DD-RSH-CAM run on orthorhombic HfO2 [Pca21], Ru-on-Hf substitution (remark: a further charge may be stable) finished: lowest thermodynamically stable charge state = -4 e
r2SCAN+rVV10 run on antipolar orthorhombic Pbca HfO2 with a strontium cation fraction of 3.12% and a compensating oxygen-vacancy concentration of 1.56% of O sites, +1% biaxial strain relative to the polar phase's (001) plane, lowest-energy orientation for this phase, one Hf31SrO63 SQS cell finished: volume per cation site = 33.40 Å3, mean biaxial stress (tension positive) = 2.3 GPa
HSE06 hybrid DFT run on ferroelectric orthorhombic ZrO2, C-on-Zr substitution finished: distance between C and its nearest neighbor O in the -2 charge state = 1.30 Å, distance of the C atom from the lattice site, charge -2 = 1.65 Å
r2SCAN-D4//ωB97X-D3(BJ) run on the gas-phase dissociative electron attachment e⁻ + ZnH(OSiMe3) → Zn(OSiMe3)⁻ + H (remark: not checked against measurements) finished: thermodynamic threshold energy at 0 K = 1.56 eV
transition-state theory on ωB97M-V//r2SCAN+rVV10 run on (10-10) surface of β-Si3N4 covered by 4.5 NH2 and 4.5 NH per nm², reaction NH2* + H2S → SH* + NH3 (surface group's replacement), 1.32 nm² supercell (remark: not checked against measurements) finished: log10 k_int (k_int in s⁻¹, from an intermediate) at 300 °C = 3.7, log10 k_int (k_int in s⁻¹, from an intermediate) at 400 °C = 4.9
r2SCAN meta-GGA run on reduced-density amorphous InGaZnO4 (ρ = 4.75 g cm⁻³), O atom (bonded to 1 In, 1 Ga and 1 Zn; 2.88 Å from the defect) at interstitial H (charge -1; as a hydroxyl; nearest metals Zn at 2.5 Å, Zn at 2.5 Å, Zn at 3.2 Å, Ga at 3.6 Å and In at 3.6 Å) (remark: such values missed their lab check; a learned potential made the glass; metals trap two of the electrons, and in HSE06 such forms are almost never as stable as charge +1) finished: oxygen-17 quadrupolar coupling C_Q = 3.50 MHz, η (EFG) = 0.42
r2SCAN with HSE06 band edges run on cuprite Cu2O, Mn-on-Cu substitution, each chemical potential set to the energy per atom of the pure element (remark: not checked against measurements) finished: formation energy ΔE_f with the Fermi level at the center of the bandgap = -1.00 eV, equilibrium charge state for a mid-gap Fermi level = 1 e
rev-vdW-DF2 run on reaction MoF* → Mo* + F* on Si-terminated tetragonal MoSi2(112) precovered with 12.1 F per nm², supercell area of 1.24 nm² (remark: this method missed its lab check on clean surfaces' barriers; the surface itself rearranges; the barrier may be too high, as the path starts above the reactants' lowest state; the layer rearranges into a higher form than its reference, and a lower one may exist; may include a further rebuilding of the surface) finished: reaction barrier measured from the adsorbed reactant = 2.64 eV
ωB97M(2) with measured sublimation enthalpies and rev-vdW-DF2's formation energy of the solid run on reaction Ni(tmeda)Cl2(g) + 5/6 Si3H8(g) → NiSi2(s) + tmeda(g) + 1/2 SiCl4(g) + 10/3 H2(g), tmeda: tetramethylethylenediamine (remark: the same calculation in ωB97M-V missed its lab check) finished: ΔH_rxn(298 K) = -1.82 eV
r2SCAN+rVV10 run on bare Mo(110), reaction C6H17N2Si* + H2 → SiMe2(NMe2)2 + H* at a full inhibitor layer of bis(dimethylamino)dimethylsilane (bound by SiMe2(NMe2)2 → SiC6H17N2* + ½ H2; 2.0 per nm²), 1.54 nm² cell finished: lower bound on the imaginary frequency of the transition state = 983 1/cm, ZPE correction to the transition-state energy, relative to the separated reactants = 0.10 eV
r2SCAN-D4//ωB97X-D3(BJ) run on gas-phase negative ion formation via e⁻ + SiF2(NCO) → SiF(NCO) + F⁻ (remark: not checked against measurements) finished: thermodynamic threshold energy at 0 K = 1.63 eV
ωB97M-V//ωB97X-D3(BJ) run on gas-phase dissociative electron attachment e⁻ + CoMe(CO)2 → CoMe(CO)⁻ + CO (remark: not checked against measurements; spin-contaminated) finished: thermodynamic threshold energy at 0 K = -0.29 eV